Within r2SCAN, EuCo2P2 (#139) is found to have a density of 7.15 g/cm³, a cohesive energy of 4.59 eV/atom and a states at Fermi level of 0.63 per eV per atom.
Within r2SCAN, LaNi4In (#216) is found to have a density of 8.92 g/cm³, a cohesive energy of 4.42 eV/atom and a states at Fermi level of 0.509 per eV per atom.
Within r2SCAN, Gd2Ni2Al (#71) is found to have a density of 8.00 g/cm³, an energy above competing phases of -11 meV/atom, a cohesive energy of 4.65 eV/atom and a states at Fermi level of 0.77 per eV per atom.
CoSn2TaS8 (#1) was studied in r2SCAN+rVV10, where its density equals 4.81 g/cm³, its energy above competing phases equals 64 meV/atom and its cohesive energy equals 4.37 eV/atom.
Within r2SCAN, CsNiGe (Pnma) is found to have a density of 4.56 g/cm³, a cohesive energy of 3.20 eV/atom and a states at Fermi level of 0.247 per eV per atom.
Within r2SCAN, ThHfAs (#139) is found to have a density of 11.36 g/cm³, a cohesive energy of 5.96 eV/atom and a states at Fermi level of 0.636 per eV per atom.
RhAgZn2 (#123) was studied in r2SCAN, where its density equals 9.97 g/cm³, its energy above competing phases equals 41 meV/atom, its cohesive energy equals 3.09 eV/atom and its states at Fermi level equals 0.20 per eV per atom.
Li2Al3TaO8 (#166) was studied in r2SCAN, where its density equals 4.92 g/cm³, its energy above competing phases equals 82 meV/atom and its cohesive energy equals 6.20 eV/atom.
RbCdCl3 (Pnma) was studied in r2SCAN, where its density equals 3.67 g/cm³, its energy above competing phases equals -19 meV/atom and its cohesive energy equals 2.91 eV/atom.
CsNa (#227) was studied in r2SCAN+rVV10, where its density equals 2.01 g/cm³, its cohesive energy equals 0.94 eV/atom and its states at Fermi level equals 0.836 per eV per atom.
MgTeO4 (#14) was studied in r2SCAN+rVV10, where its density equals 5.41 g/cm³ and its cohesive energy equals 4.46 eV/atom.
Within r2SCAN, BaSc4Au3Sb (P4/nmm) is found to have a density of 7.83 g/cm³, a cohesive energy of 4.34 eV/atom and a states at Fermi level of 0.54 per eV per atom.